Calculated properties

[TASK on r2SCAN geometries] SiGe (space group F-43m) doped with 3.7×10²⁰ cm⁻³ Be occupying 1.56% of the Ge sublattice, ordered alloy, periodic dopants in charge state q = 0, undoped lattice parameters from r2SCAN, w/o SOC (remark: the same calculation in HSE06 missed its lab check): optical effective mass of the holes = 0.304 m_e, unscreened plasma energy = 1.82 eV
[TASK on r2SCAN geometries] P-4m2 InAlP2 doped with 1.4×10²¹ cm⁻³ Mg (12.5% of the Al sites), ordered alloy, periodic dopants in charge state q = 0, undoped lattice parameters from r2SCAN, w/o SOC (remark: the same calculation in HSE06 missed its lab check): optical effective mass of the holes = 0.712 m_e, unscreened plasma energy = 1.62 eV
[TASK on r2SCAN geometries] Ga-doped Si3Ge (P-4m2, 1.56% of Ge sites substituted, 1.9×10²⁰ cm⁻³), ordered alloy, periodic dopants in charge state q = 0, undoped lattice parameters from r2SCAN, w/o SOC (remark: the same calculation in HSE06 missed its lab check): optical effective mass of the holes = 0.290 m_e, unscreened plasma energy = 0.946 eV
[r²SCAN] GaAs (space group F-43m) doped with 6.9×10²⁰ cm⁻³ Mn occupying 3.12% of the Ga sublattice, periodic dopant array, charge state q = 0, cell fixed to the undoped r2SCAN lattice, local symmetry -43m, no SOC (remark: the same calculation in HSE06 missed its lab check; the mass is rough, as the band is strongly mixed): optical effective mass of the holes = 0.455 m_e, unscreened plasma energy = 1.44 eV